DFT (r2SCAN) predicts that GeAt4O12 (space group P-1) has a formation energy per atom of -0.54 eV atom⁻¹.

r2SCAN+U predicts that a random alloy of Ta2V0.75Mg0.25O6 (space group P42/mnm) has a formation energy per atom of -3.08 eV atom⁻¹.

DFT (r2SCAN) gives a chemically disordered alloy of Ti₀.₂₅Re₀.₇₅ (space group P6₃/mmc, hexagonal) (remark: The cell didn't keep the structure that is given, since the atoms of one kind of site moved 0.42 Å together, its atoms lie 0.39 Å (rms) from their sites and it was strained by 11%, so its values are those of a distorted form) a formation energy per atom of -0.19 eV atom⁻¹.

r2SCAN+rVV10 gives a random alloy of CdGeAsP (space group I-42d) a formation energy per atom of -0.14 eV atom⁻¹.

DFT (r2SCAN) predicts that a chemically disordered alloy of SrGa₁.₅Al₂.₅O₇ (space group C2/c, monoclinic) has a formation energy per atom of -2.93 eV atom⁻¹.

DFT (r2SCAN) gives a chemically disordered alloy of Hf₀.₆₂₅Sn₀.₃₇₅O₂ (space group Pbcn, orthorhombic) a formation energy per atom of -3.04 eV atom⁻¹.

DFT (r2SCAN) predicts that a chemically disordered alloy of Ca₀.₅Sc₀.₅Cu₂Si₂ (space group I4/mmm, tetragonal) has a formation energy per atom of -0.47 eV atom⁻¹.

DFT (r2SCAN) gives In₄Sn₃O₁₂ (space group P1, triclinic) a formation energy per atom of -1.82 eV atom⁻¹.

DFT (r2SCAN) predicts that Y₄TaN₅ (space group I4, tetragonal) has a formation energy per atom of -1.78 eV atom⁻¹.

DFT (r2SCAN) predicts that a chemically disordered alloy of La₃Ir₀.₁₂₅Nb₀.₈₇₅O₇ (space group Cmcm, orthorhombic) has a formation energy per atom of -3.49 eV atom⁻¹.

DFT (r2SCAN) predicts that a chemically disordered alloy of Zr₅Ge₂.₂₅Sb₀.₇₅ (space group P6₃/mcm, hexagonal) has a formation energy per atom of -0.84 eV atom⁻¹.

r2SCAN+U predicts that MgGa2V3O8 (space group C2/m) has a formation energy per atom of -2.48 eV atom⁻¹.